GaCoGe in F4̄3m was studied in SevenNet-l3i5 (machine-learned potential), where its average volume per atom equals 15 Å³ per atom.

Y4Al3GaO12 in P-1 was studied in LDA, where its average volume per atom equals 10 Å³ per atom.